Computed values

r²SCAN gives Hf5Au4 in I4/mmm (remark: the magnetic order is undecided) a highest magnetic moment on any atom of 0.30 μB, a net magnetization of 0.00 T, a magnitude of the spin polarization at the Fermi level of 0.00 % and an E(lowest non-FM order) − E(FM) of -2 meV per magnetic atom.